Within r²SCAN, H(i) in PdMg2La [Cmcm, No. 63] (remark: in a cell of 16 atoms) is found to have a binding energy of one added H atom of 0.39 eV and a volume that one added H atom takes up of 1.8 Å³.
Within r²SCAN, interstitial H in Rh4Si5 [P21/m] is found to have a binding energy of one added H atom of -0.70 eV, a volume that one added H atom takes up of 2.8 Å³ and a change of the cell's net moment with one H atom added of 0.00 μB.
Within r²SCAN, H(i) in Gd2Te3 [P-4m2, No. 115] is found to have a binding energy of one added H atom of -0.79 eV, a volume that one added H atom takes up of 0.7 Å³ and a change of the cell's net moment with one H atom added of 0.00 μB.
Within r²SCAN, H(i) in anticotunnite Mg2Si (remark: in a cell of 24 atoms) is found to have a binding energy of one added H atom of -0.47 eV and a volume that one added H atom takes up of 4.8 Å³.
H(i) in hcp Co [P63/mmc, No. 194] was studied in r²SCAN, where its binding energy of one added H atom equals -0.05 eV, its volume that one added H atom takes up equals 3.6 Å³, its change of the cell's net moment with one H atom added equals 0.39 μB and its net moment lost on adding one H atom equals -0.39 μB.
H(i) in Fe7Mn2 [P-3m1, No. 164] was studied in r²SCAN, where its binding energy of one added H atom equals 0.03 eV, its volume that one added H atom takes up equals 1.5 Å³, its change of the cell's net moment with one H atom added equals -0.41 μB and its net moment lost on adding one H atom equals 0.41 μB.
Interstitial H in FeCo7 [Fm-3m] was studied in r²SCAN, where its binding energy of one added H atom equals -0.30 eV, its volume that one added H atom takes up equals 2.1 Å³, its change of the cell's net moment with one H atom added equals -0.19 μB and its net moment lost on adding one H atom equals 0.19 μB.
H(i) in ordered Ge0.125Si0.875 [P-43m, No. 215] was studied in r²SCAN, where its binding energy of one added H atom equals -1.56 eV, its volume that one added H atom takes up equals 7.5 Å³ and its change of the cell's net moment with one H atom added equals 0.00 μB.
H(i) in Ni6Pr12Ge [Im-3, No. 204] was studied in r²SCAN (remark: 4f moments left out), where its binding energy of one added H atom equals 0.81 eV, its volume that one added H atom takes up equals 1.1 Å³ and its change of the cell's net moment with one H atom added equals 0.00 μB.
H(i) in CoNbAs [Pnma, No. 62] was studied in GGA-PBEsol, where its binding energy of one added H atom equals -0.46 eV, its volume that one added H atom takes up equals 2.5 Å³ and its change of the cell's net moment with one H atom added equals 0.00 μB.
Interstitial H in Zr15N16 [P-1] was studied in r²SCAN, where its binding energy of one added H atom equals -0.53 eV, its volume that one added H atom takes up equals 1.3 Å³ and its change of the cell's net moment with one H atom added equals 0.00 μB.
H(i) in Ga8CuSc2 [P4/mmm, No. 123] was studied in r²SCAN, where its binding energy of one added H atom equals -0.72 eV, its volume that one added H atom takes up equals 6.1 Å³ and its change of the cell's net moment with one H atom added equals 0.00 μB.
H(i) in GaSc3N [Pm-3m, No. 221] was studied in r²SCAN, where its binding energy of one added H atom equals -0.22 eV, its volume that one added H atom takes up equals 0.9 Å³ and its change of the cell's net moment with one H atom added equals 0.00 μB.
H(i) in NiNb4Si [P4/mcc, No. 124] was studied in r²SCAN, where its binding energy of one added H atom equals 0.41 eV, its volume that one added H atom takes up equals 2.8 Å³ and its change of the cell's net moment with one H atom added equals 0.00 μB.
Interstitial H in W5N6 [P63/mcm] was studied in r²SCAN, where its binding energy of one added H atom equals -1.51 eV, its volume that one added H atom takes up equals 2.2 Å³ and its change of the cell's net moment with one H atom added equals 0.00 μB.
Within r²SCAN, H(i) in HfGe [Pnma, No. 62] is found to have a binding energy of one added H atom of -0.46 eV, a volume that one added H atom takes up of 1.5 Å³ and a change of the cell's net moment with one H atom added of 0.00 μB.
Interstitial H in CaRu2B2 [I4/mmm] was studied in r²SCAN, where its binding energy of one added H atom equals 0.11 eV, its volume that one added H atom takes up equals -1.2 Å³ and its change of the cell's net moment with one H atom added equals 0.00 μB.
Interstitial H in La2BiTe [I41/amd] was studied in r2SCAN+rVV10, where its binding energy of one added H atom equals -0.10 eV, its volume that one added H atom takes up equals 2.8 Å³ and its change of the cell's net moment with one H atom added equals 0.00 μB.
Within r²SCAN, H(i) in CrMoNb2 [Immm, No. 71] is found to have a binding energy of one added H atom of 0.37 eV, a volume that one added H atom takes up of 1.1 Å³ and a change of the cell's net moment with one H atom added of 0.06 μB.
Within GGA-PBEsol, H(i) in RhSc3O [Cmcm, No. 63] is found to have a binding energy of one added H atom of 0.90 eV, a volume that one added H atom takes up of 1.6 Å³ and a change of the cell's net moment with one H atom added of 0.00 μB.
Within r²SCAN, H(i) in AlZr2C MAX phase is found to have a binding energy of one added H atom of 0.50 eV, a volume that one added H atom takes up of 0.9 Å³ and a change of the cell's net moment with one H atom added of 0.00 μB.
Within r²SCAN, H(i) in ZnPdNd [P-62m, No. 189] (remark: 4f moments left out) is found to have a binding energy of one added H atom of 0.14 eV, a volume that one added H atom takes up of 4.3 Å³ and a change of the cell's net moment with one H atom added of 0.00 μB.
Within r²SCAN, H(i) in Pd21Pr2P6 [Fm-3m, No. 225] (remark: 4f moments left out) is found to have a binding energy of one added H atom of -0.43 eV, a volume that one added H atom takes up of 4.3 Å³ and a change of the cell's net moment with one H atom added of 0.00 μB.
Interstitial H in W5Mo [Cmmm] was studied in r²SCAN, where its binding energy of one added H atom equals -0.77 eV, its volume that one added H atom takes up equals 2.8 Å³ and its change of the cell's net moment with one H atom added equals 0.00 μB.
H(i) in Nb3B2 [P4/mbm, No. 127] was studied in r²SCAN, where its binding energy of one added H atom equals 0.00 eV, its volume that one added H atom takes up equals 2.5 Å³ and its change of the cell's net moment with one H atom added equals 0.00 μB.
H(i) in Pt4Sr2Si2As [I-4m2, No. 119] was studied in r²SCAN, where its binding energy of one added H atom equals -0.26 eV, its volume that one added H atom takes up equals 11.5 Å³ and its change of the cell's net moment with one H atom added equals 0.00 μB.
H(i) in hexagonal TaSi2 was studied in r²SCAN, where its binding energy of one added H atom equals -1.01 eV, its volume that one added H atom takes up equals 2.5 Å³ and its change of the cell's net moment with one H atom added equals 0.00 μB.
Within r²SCAN, H(i) in PtSi64 [R-3m, No. 166] (remark: may include the filling of a band) is found to have a binding energy of one added H atom of -0.80 eV.
H(i) in ZrSi2-type HfSi2 was studied in r²SCAN, where its binding energy of one added H atom equals -1.12 eV, its volume that one added H atom takes up equals 3.0 Å³ and its change of the cell's net moment with one H atom added equals 0.00 μB.
H(i) in Al4ZnNi2La [Immm, No. 71] was studied in r²SCAN, where its binding energy of one added H atom equals 0.20 eV, its volume that one added H atom takes up equals 3.2 Å³ and its change of the cell's net moment with one H atom added equals 0.00 μB.
Within r²SCAN, interstitial H in WRh5 [Cmmm] is found to have a binding energy of one added H atom of -0.09 eV, a volume that one added H atom takes up of 2.5 Å³ and a change of the cell's net moment with one H atom added of 0.00 μB.
H(i) in InSrAs [P4/nmm, No. 129] was studied in r²SCAN (remark: in a cell of 12 atoms), where its binding energy of one added H atom equals -0.09 eV and its volume that one added H atom takes up equals 2.0 Å³.